Simulation summary

crystal & space group & method & result \\
\hline
monoclinic Sr4AsBr5 & C2/m, no. 12 & r2SCAN+rVV10 & b-axis hole mass m_h,b 0.40 m_e; m_h* (∥ c) 3.7 m_e; m_h* normal to the bc plane 48 m_e \\
triclinic Ca2MnV2O8·2H2O & P-1, no. 2 & r2SCAN+U & hole effective mass m_h* at 8° to the [1−10] axis 2.5 m_e; hole effective mass m_h* at 15° to the [110] axis 7.3 m_e; m_h at 11° to [001] 22 m_e \\
monoclinic sodium strontium ruthenium oxide Na3Sr2RuO6 & C2/m, no. 12 & r²SCAN & hole effective mass at 12 degrees from the crystallographic a direction 3.2 m_e; m_h* (12° from c*) 9.2 m_e \\
monoclinic barium strontium calcium sulfide Ba2Sr3CaS6 & C2/m, no. 12 & r2SCAN+rVV10 & m_h* (13° from c*) 0.92 m_e; b-axis hole mass m_h,b 0.95 m_e; hole effective mass at 13 degrees from the crystallographic a direction 1.0 m_e \\
Ba2NdMoO6 & P-1 & r2SCAN+U & m_h* (19° from c*) 2.9 m_e; hole mass m_h at 44° off the b-axis 3.3 m_e; hole effective mass at 44° from the a* axis 23 m_e \\
MgGaMoO4 & Imma & r2SCAN+U & m_h* (∥ c) 3.5 m_e; b-axis hole mass m_h,b 5.1 m_e; m_h* (∥ a) 10 m_e \\
monoclinic Hf2Rh2SbAs & Pm, no. 6 & r²SCAN & b-axis hole mass m_h,b 0.42 m_e; hole effective mass at 12° from the a* axis 0.45 m_e; m_h at 12° to [001] 0.51 m_e \\
rhombohedral Ca2BiAt & R-3m, no. 166 & r2SCAN+rVV10 & in-plane (ab) hole effective mass 0.87 m_e; m_h* (∥ c) 1.8 m_e \\